In2Al3P4As (Imm2), (100) face, 6.0 Å film by DFT (PBE) => ionization potential 5.54 eV
zinc-blende SiGe (F-43m), (110) surface, 9.8 Å film, hydrogen-capped by DFT (PBE) => ionization potential 4.26 eV